1. Mo6PtNi2 [P-3m1, #164]: DFT (PBEsol) heat of formation 0.19 eV per atom